DFT results

With HSE06, we obtain for KCdAlSb2 (Cmme) a computed band gap of 0.58 eV. Calculations on ReBe2BC (P63/mmc) (ISPIN = 1) with r2SCAN yield a computed band gap of 0.00 eV. Calculations on Na4Li11Nb5O20 (P2/c) with HSE06 yield a computed band gap of 5.64 eV. With r2SCAN, we obtain for HfOSe (P213) a computed band gap of 2.78 eV.